First-principles data

trigonal Pt-Ag compound Pt$_{8}$Ag (P-31m) by DFT-r2SCAN => a 4.839 Å, length of lattice vector c 6.847 Å, ρ$_{calc}$ 19.95 g/cm^3, mean nearest-neighbor separation 2.789 Å, closest atom–atom distance 2.788 Å
hexagonal yttrium indium oxide (P6$_{3}$cm) by DFT-PBEsol => formation enthalpy -2.65 eV atom⁻¹
gamma-molybdenum monocarbide, magnesium substituting for molybdenum, 1-in-18 replacement by PET-OMat-S (machine-learned potential) => substitutional energy 2.73 eV
trigonal Ba-Mg-Zn-Ga compound BaMgZn$_{2}$Ga$_{2}$ (P-3m1) by DFT-HSE06 => density of states within about 0.4 eV of the Fermi energy 0.389 states/eV per atom
monoclinic Ca$_{4}$LuB$_{3}$O$_{10}$ (Cm), neutral oxygen vacancy (site 5 of 6), supercell size: 36 atoms, reference: pure elements by MACE-MPA-0 (machine-learned potential) => formation energy E$_{f}$ 6.46 eV
ZrTiSnS6 (P1) by rev-vdW-DF2 => conduction-band effective mass 0.72 m_0
NaCrSe2 (R3m) by DFT-r2SCAN => a 3.746 Å, length of lattice vector c 20.73 Å
rhombohedral Co-Ni compound CoNi$_{3}$ (R-3m) by PBEsol+SOC => density of states within about 0.2 eV of the Fermi energy 1.232 states/eV per atom, largest single-site spin moment (m$_{max}$) 1.649 μB, maximum absolute site-resolved orbital moment m$_{orb}$ 0.068 μB [observed: CoNi3 (Fm-3m): ordered moment = 1.9 μB (for Co, neutron diffraction)]
NiSe2V2O10 (P-1) by DFT-HSE06 => theoretical largest gap near E$_{F}$ 2.708 eV, theoretical HOMO-LUMO gap 2.708 eV, largest single-site spin moment (m$_{max}$) 1.719 μB
PtPd14Cu (Amm2), neutral Pt-on-Pd antisite (site 3 of 7), 48-atom cell by r2SCAN+rVV10 => density of states within about 0.4 eV of the Fermi energy 1.554 states/eV per atom
monoclinic W$_{2}$Mo$_{3}$S$_{5}$Se$_{5}$ (Cm), two-dimensional (2D) nanosheet, number of layers: 2 by optB88-vdW (remark: doubtful) => electron affinity 4.40 eV
tetragonal cesium thallium vanadium selenide (Cs$_{2}$TlVSe$_{4}$) (I-42m), (100)-oriented surface, slab thickness = 8.4 Å by HISS => ionization energy 6.03 eV